First-principles data

Q: What does r²SCAN+rVV10 give for a Cl atom (bonded to P; one of 3 alike) of intact adsorbed PCl3 on Ru(0001) with a quarter monolayer of atomic oxygen adsorbed at hcp hollows in a (2×2) arrangement (0.99 nm⁻² coverage) (remark: at best metastable, as a reacted form is lower)?
A: The d(Cl–P) is 2.06 angstrom and the height relative to the topmost heavy atom of the surface before adsorption is 2.1 angstrom.